Relaxed structures from a DFT study of the gas-phase abstraction Rh(Me-amd)(CO)2 + O → Rh(CH3NC(CH3)NCH2)(CO)2 + OH; Me-amd: N,N'-dimethylacetamidinate

They can include metastable forms and fragments. Learned potentials proposed many of the starting structures.

The products' complex (6 C, 9 H, 2 N, 3 O and 1 Rh atoms, triplet), relaxed in ωB97X-D3(BJ):
21
pbc="F F F"
Rh 0.285 -0.609 -1.608
C 1.457 -1.564 1.09
H 1.981 -2.524 1.193
H 2.367 0.932 -1.756
H 1.978 -0.721 0.603
N 0.273 -1.476 1.537
C -0.433 -0.275 1.382
C -0.812 0.385 2.684
H -0.374 1.393 2.736
H -0.44 -0.212 3.526
H -1.904 0.481 2.779
N -0.745 0.133 0.214
C -1.502 1.363 0.032
H -1.962 1.745 0.955
H -0.818 2.126 -0.372
H -2.296 1.189 -0.709
C -0.8 0.186 -3.012
O -1.308 0.638 -3.928
C 1.339 -1.737 -2.743
O 2.003 -2.228 -3.534
O 1.71 0.777 -1.07
